{"compound": "Na2RuO2Cl4", "space_group": "I4/mmm, No. 139", "method": "r2SCAN+D3(BJ)", "m_e* [mₑ]": 2.31}
{"compound": "Ti3Pd5", "space_group": "P4/mmm, No. 123", "system": "+1.5% isotropic strain within the (001) plane", "method": "r²SCAN", "V/N [A^3/atom]": 15.6}
{"compound": "Ni4Cu3", "space_group": "R3, No. 146", "method": "r²SCAN", "formation enthalpy [eV atom⁻¹]": 0.05}
{"compound": "LiScI4", "space_group": "P2/m, No. 10", "method": "HISS+SOC", "theoretical band gap [eV]": 2.68}
{"compound": "BaScAgS2Se", "space_group": "Cmcm", "system": "at 1 GPa", "method": "PBEsol", "remark": "doubtful", "one-third of the trace of the high-frequency dielectric tensor": 8.125, "n_avg (long-wavelength limit, mean over directions)": 2.850}
{"compound": "TaMoAs2", "space_group": "Imm2, No. 44", "method": "PBEsol", "frequency of the lowest Γ-point optical mode (negative values denote imaginary frequencies) [cm-1]": 126.5, "λ": 0.303, "mean free path of electrons at 300 K [nm]": 7.900}
{"compound": "Ti2Pt2GeSi", "space_group": "P-4m2, No. 115", "method": "PBEsol", "elastic stiffness c13 [GPa]": 143.8, "elastic stiffness c33 [GPa]": 235.4, "elastic stiffness c44 [GPa]": 91.02, "Voigt-Reuss-Hill Poisson ratio ν_VRH": 0.325, "longitudinal sound speed in the polycrystalline material [km s⁻¹]": 5.270, "polycrystalline shear wave velocity [km s⁻¹]": 2.685}
{"compound": "ZrNiP", "space_group": "P63/mmc, No. 194", "method": "r²SCAN", "resistivity ρ at 300 K [uOhm cm]": 32.1}
{"compound": "Ga3AlBAs5", "space_group": "R3m", "system": "on the lattice of Ga3AlBP5", "method": "rev-vdW-DF2", "theoretical direct band gap [eV]": 0.263}
{"compound": "BaGaAs", "space_group": "P3m1, No. 156", "method": "r²SCAN", "bulk modulus [GPa]": 42}
{"compound": "Zn6S5Te", "space_group": "Cm, No. 8", "method": "r²SCAN", "formation enthalpy [eV atom⁻¹]": -0.88}
{"compound": "KRbTiF4Cl2", "space_group": "Cm", "method": "LDA", "formation enthalpy [eV atom⁻¹]": -2.98}